Calculated properties

According to DFT (r2SCAN), CaBiO₃ [R3, no. 146] has a highest longitudinal piezoelectric constant e of 1.78 C m⁻², an effective d33 along the optimum direction of 19.8 pC/N, a largest shear component of the piezoelectric strain tensor of 19.6 pC/N, an absolute value of the hydrostatic piezoelectric charge coefficient of 9.6 pC/N, a largest longitudinal piezoelectric voltage constant of 83.1 mV m/N and a maximum piezoelectric coupling k² for the thickness mode of 10.4 %.
According to r2SCAN+rVV10 and r2SCAN, Sr₂MgBiSb [Cmc2₁, no. 36] has a highest longitudinal piezoelectric constant e of 0.73 C m⁻², an effective d33 along the optimum direction of 40.8 pC/N, a largest shear component of the piezoelectric strain tensor of 49.5 pC/N, an absolute value of the hydrostatic piezoelectric charge coefficient of 14.8 pC/N, a largest longitudinal piezoelectric voltage constant of 228 mV m/N and a maximum piezoelectric coupling k² for the thickness mode of 10.5 %.
According to DFT (r2SCAN), monoclinic ZrO2 [P21/c] (at 300 K) has a cutoff frequency for 50% of the phonon heat transport in 100 nm grains of 121 cm⁻¹ and a cutoff frequency for 90% of the phonon heat transport in 100 nm grains of 352 cm⁻¹.
According to DFT (r2SCAN), BaSnGe₃O₉ [P6̄c2, no. 188] (remark: signs depend on the cell's orientation) has a second-order NLO tensor element d22 of 0.28 pm/V.
According to DFT (r2SCAN), BaLa₂(Te₃O₈)(TeO₃)₂ [C2/c, no. 15] (at T = 300 K) has a median mean free path Λ of thermal energy carriers of 10 nm, a median heat-carrier speed of 1.9 km/s and a κ-weighted median phonon relaxation time of 5.5 ps.
At the r2SCAN + spin-orbit coupling level, CdSnSbP [I2₁2₁2₁, no. 24] (remark: The undoped crystal's own electrons and holes change the coefficient by 10 μV/K or more up to 10¹⁸ per cm³ at 300 K, up to 10¹⁹ at 600 K and up to 10²⁰ at 900 K, and the second set's often at heavier doping and lower temperature too. Those values, of which some even have their sign reversed, hang on the gap, and on giving electrons and holes the same relaxation time. r2SCAN usually makes a gap too narrow. HSE06 gives these bands a gap of 0.28 eV) shows a Sc (undoped, 300 K) of -72 μV/K, a Sc (undoped, 600 K) of -76 μV/K and a Sc (undoped, 900 K) of -85 μV/K.
At the r2SCAN + spin-orbit coupling level, electrons in MgCuAs [P4/nmm, no. 129] (remark: The undoped crystal's own electrons and holes change the coefficient by 10 μV/K or more up to 10¹⁹ per cm³ at 300 K, up to 10²⁰ at 600 K and up to 10²⁰ at 900 K, and the second set's often at heavier doping and lower temperature too. Those values, of which some even have their sign reversed, hang on the gap, and on giving electrons and holes the same relaxation time. r2SCAN usually makes a gap too narrow. HSE06 gives these bands a gap of 0.16 eV) shows a S (900 K, doping 1e+18 cm⁻³) of 48 μV/K, a S (900 K, doping 1e+19 cm⁻³) of 30 μV/K, a S (900 K, doping 1e+20 cm⁻³) of -114 μV/K and a S (900 K, doping 1e+21 cm⁻³) of -104 μV/K.
According to DFT (r2SCAN), wurtzite BeSe (at T = 600 K) has a cutoff frequency for 50% of the phonon heat transport in 100 nm grains of 136 cm⁻¹ and a cutoff frequency for 90% of the phonon heat transport in 100 nm grains of 182 cm⁻¹.